| Crystal | Space group | Case | Theory | Remark | Result |
|---|---|---|---|---|---|
| orthorhombic Co2RuNiCu3 | Amm2, No. 38 | - | PBEsol | - | mean distance from Ru to its 12 nearest neighbours 2.510 Å |
| monoclinic PtNiCu2Al6 | Cm, No. 8 | Mn substitutional on Pt (Mn_{Pt}), 1 in 4 | SCAN+rVV10 | doubtful: it includes the strain energy of another functional's geometry | substitution energy 3.05 eV |
| trigonal NbWSi3C5 | P3m1, No. 156 | neutral C monovacancy (V_{C}) (site 3 of 5), 40-atom cell | r²SCAN | - | mean outward shift of the defect site's first shell of neighbours 0.103 Å; largest shift of a host atom 0.124 Å |
| trigonal AlSiS3 | P-31m, No. 162 | - | r2SCAN+D4 | - | volume 19.0 Å³/atom |
| BeCdZn2S4 | Cm | - | r²SCAN | - | lattice constant a 25.23 Å; lattice constant b 3.789 Å; lattice constant c 6.594 Å; β of the conventional cell 95.37 ° |
| delafossite silver aluminum oxide | R-3m, No. 166 | Hg substitutional on Al (Hg_{Al}), 1 in 7 | r²SCAN | - | substitution energy 9.75 eV |
| hexagonal HfZrTiN3 | P-6m2, No. 187 | C substitutional on N (C_{N}) (next to 3 Hf, 2 N and 3 Ti), 1 in 24 | r²SCAN | - | lattice constant a 3.099 Å; lattice constant c 16.04 Å; mean distance from the doped site to its 8 nearest neighbours 2.316 Å; change in volume per atom 0.305 % |
| InSbSe3 | - | neutral Sb monovacancy (V_{Sb}) in a sheet, 35-atom cell | r²SCAN | doubtful | work function 5.76 eV |
| tetragonal SrCrF4 | I4/mcm, No. 140 | S substitutional on F (S_{F}), 1 in 16 | r²SCAN | - | net spin moment of the cell 15 μB; largest spin moment on one atom 3.227 μB |
| Ca2AlGeAs | P21/m | (010) surface, 16.9 Å film | SevenNet-0 (machine-learned potential) | - | surface energy 0.71 J/m2 |
| hexagonal Ag5Se | P-62m, No. 189 | neutral Ag monovacancy (V_{Ag}) (next to 9 Ag and 3 Se), 36-atom cell, Ag-rich | MACE-MPA-0 (machine-learned potential) | - | formation energy 0.10 eV |
| monoclinic LiSnBr3(010) | P2_1/m, No. 11 | 4.3 Å film | PBEsol | - | surface energy 0.10 J/m2 |
| Sc3InO2 | Pmmn | Ge substituting for In, 1 in 4 | PBEsol | - | substitution energy -0.05 eV |
| In3GaSe4 | Pmm2 | Hg substituting for Ga, 1 in 4 | r2SCAN+D3(BJ) | - | lattice constant a 3.990 Å; lattice constant b 16.59 Å; lattice constant c 6.908 Å; mean distance from the doped site to its 4 nearest neighbours 2.674 Å; change in volume per atom 0.186 % |
| Ga6P2As3Sb | Pmm2 | neutral As vacancy (site 2 of 2), 24-atom cell, from the pure elements | TM | doubtful: it includes the strain energy of another functional's geometry | formation energy 2.96 eV |
| Hf3TiS4Se4 | - | Nb substituting for Hf (site 2 of 3) in a sheet, 1 in 9 | HSE06 | doubtful | calculated widest gap near the Fermi level 0.570 eV; net spin moment of the cell 1 μB; largest spin moment on one atom 0.613 μB |